Calculated properties

LAK on r2SCAN geometries gives Ce-doped β-Ga$_2$O$_3$ (C2/m, 8.33% of Ga sites substituted, 3.2×10²¹ cm⁻³) (periodic array of neutral dopants, site beside 6 O, at the undoped r2SCAN lattice, no spin-orbit coupling) (remark: not checked against measurements; dopant states pin the Fermi level, so the carrier count is an estimate; the valence band edge is ill-defined) a mean energy of the second-lowest majority-spin Ce f level in the conduction band (above the valence band edge) of 5.82 eV, a bottom of the second-lowest majority-spin Ce f level in the conduction band (above the valence band edge) of 5.22 eV, a top of the second-lowest majority-spin Ce f level in the conduction band (above the valence band edge) of 6.31 eV, a filling of the second-lowest majority-spin Ce f level in the conduction band of 0.0 % and a share on Ce of the second-lowest majority-spin Ce f level in the conduction band of 90 %. LAK on r2SCAN geometries gives InGaZnO$_4$:Ce (R3m, 25% substitution on the Ga site, [Ce] = 3.1×10²¹ cm⁻³) (crystal with Ga and Zn in separate layers, periodic array of neutral dopants, at the undoped r2SCAN lattice, no spin-orbit coupling) (remark: not checked against measurements; dopant states pin the Fermi level, so the carrier count is an estimate) a mean energy of the second-lowest majority-spin Ce f level in the conduction band (above the valence band edge) of 4.05 eV, a bottom of the second-lowest majority-spin Ce f level in the conduction band (above the valence band edge) of 3.10 eV, a top of the second-lowest majority-spin Ce f level in the conduction band (above the valence band edge) of 4.71 eV, a filling of the second-lowest majority-spin Ce f level in the conduction band of 0.0 % and a share on Ce of the second-lowest majority-spin Ce f level in the conduction band of 92 %.